Crystal & Space group & Case & Theory & Remark & Tantalum-181 axial hyperfine constant (A∥ − a)/2 [MHz] \\
\hline
monoclinic HfO$_2$ & P2$_1$/c, monoclinic & Mg substituting for Hf next to Ta substituting for Hf (Mg$_{\mathrm{Hf}}$–Ta$_{\mathrm{Hf}}$), charge -2, spin 1/2, about C1 symmetry, nucleus: Ta with 7 O at 1.98 to 2.25 Å, part of the defect and with the most spin & r²SCAN on HSE06 geometries & transition-metal guests' couplings missed their lab check; the orbital term is left out, and may be large; the isotropic part lacks core polarization; in a test radical the isotropic part was over 25% off the all-electron value & -57.3 \\